DFT-PBEsol gives Rh2PdSn (Fm-3m) a volume of 15 Å³/atom. r2SCAN+rVV10 predicts that LaZrF₇ (No. 59) has a volume of 14 Å³/atom.